Calculated properties

CN adsorbed on Mo(321) (slab area 1.11 × 10⁻¹⁴ cm² per cell) was studied in r2SCAN+rVV10//rev-vdW-DF2 (remark: the surface itself rearranges; a forced packing, past saturation), where its mean energy of formation per adspecies at a surface density of 11.7 nm⁻², relative to CH4(g), NH3(g) and H2(g) equals 1.63 eV and its mean energy of formation per adspecies at a surface density of 12.6 nm⁻², relative to CH4(g), NH3(g) and H2(g) equals 1.85 eV.